Computed values

formula & symmetry & case & lab value & functional & remark & result \\
\hline
bulk 2H-MoS$_{2}$ & - & interstitial palladium diffusion, q = 0 & - & CCSD(T) embedded in RPA+ & The program warned of gap_may_close; The region's orbitals weren't clearly set apart from the rest in both structures, so the two regions may not be alike; The program warned of embedding_orbital_count_uncertain and gap_may_close; this method missed its lab check & migration energy within the (0 0 1) plane 0.73 eV \\
Ga$_{2}$O$_{4}$Sr & No. 4 & gallium-on-strontium antisite defect (Ga$_\text{Sr}$) & - & DD-RSH-CAM & - & (0/1+) thermodynamic transition level above the valence band edge 4.83 eV; (0/1+) thermodynamic transition level below the conduction band edge 1.96 eV; (1−/0) thermodynamic transition level above the valence band edge 5.14 eV; (1−/0) thermodynamic transition level below the conduction band edge 1.65 eV \\
CuPdSbS3 & P212121 & Cu vacancy, in the growth that favours it most & - & r2SCAN with HSE06 band edges & - & ΔH$_{f}$ (E$_{F}$ = E$_{VBM}$ + E$_{g}$/2) 0.28 eV \\
monoclinic HfO2 & P21/c & N on O's site next to Sc on Hf's site & - & DFT-r2SCAN & N_O–Sc_Hf(+3) has rearranged away from the named sites & (2+/3+) thermodynamic transition level above the valence band edge 0.64 eV \\
NiCo5S8 & F-43m & (100) surface, ending in half a plane of Ni over 2 S & - & DFT-r2SCAN & - & workfunction 5.47 eV \\
luzonite-type In$_{0.75}$Ga$_{0.25}$As & No. 215 & silicon replacing gallium (Si$_\text{Ga}$) & - & DFT-HSE06 & - & (0/1+) thermodynamic transition level above the valence band edge 0.58 eV; (0/1+) thermodynamic transition level below the conduction band edge 0.00 eV \\
CaLi$_{2}$ & No. 227 & (100)-oriented surface, 2 Li termination above Ca & - & DFT-r2SCAN & - & workfunction 2.97 eV \\
ordered Mg$_{0.2}$Cd$_{0.8}$S & No. 160 & - & - & r2SCAN+rVV10 & - & ΔH$_{f}$ -0.95 eV atom⁻¹ \\
half-Heusler AuSnY & - & (311)-oriented surface, a half-occupied layer of Au termination above Y, from the bulk band edges & - & DFT-HSE06 & - & ionization potential (IP) 3.06 eV \\
CaLu$_{2}$O$_{4}$ & No. 62 & vacant oxygen site (Va$_\text{O}$), site 4c at 0.49 0.25 0.29 & - & DD-RSH-CAM & further charges may be stable & (1+/2+) thermodynamic transition level above the valence band edge 3.92 eV; (1+/2+) thermodynamic transition level below the conduction band edge 2.93 eV; (0/1+) thermodynamic transition level above the valence band edge 4.97 eV; (0/1+) thermodynamic transition level below the conduction band edge 1.88 eV \\
diamond-cubic Ge & Fd-3m & (111) surface, ending in Ge over Ge & work function 4.8 eV (single crystal, (111) face, p-type) & DFT-r2SCAN & - & workfunction 4.75 eV \\
Cd$_{2}$HgS$_{3}$ & No. 9 & lithium replacing cadmium (Li$_\text{Cd}$), site 4a at 0.5 0.08 0.5 & - & r2SCAN+rVV10 with HSE06 band edges & further charges may be stable & (1−/1+) thermodynamic transition level above the valence band edge 0.15 eV; (1−/1+) thermodynamic transition level below the conduction band edge 1.38 eV \\
Cl$_{18}$HLi$_{6}$Zr$_{6}$ & No. 1 & neutral vacant chlorine site (Va$_\text{Cl}$), site 1a at 0.03 0.75 0.88, Cl-rich & - & DFT-r2SCAN & - & ΔE$_{f}$ 3.49 eV \\
antifluorite Na$_{2}$S & No. 225 & nickel replacing sodium (Ni$_\text{Na}$), in the growth that favours it most & - & r2SCAN with HSE06 band edges & - & defect formation energy of the +2 charge state for E$_{F}$ at the valence band edge -0.56 eV; defect formation energy of the +1 charge state for E$_{F}$ at the valence band edge -0.40 eV; defect formation energy of the 0 charge state for E$_{F}$ at the valence band edge 1.45 eV; defect formation energy of the -1 charge state for E$_{F}$ at the valence band edge 4.84 eV \\
Ni5O6 & C2/m & - & - & r2SCAN+U & - & volume per atom 9.6 Å³/atom \\
ErMoO4F & P21/c & O on F's site, in the growth that favours it most & - & r2SCAN with HSE06 band edges & - & ΔH$_{f}$ (E$_{F}$ = E$_{VBM}$ + E$_{g}$/2) 1.34 eV \\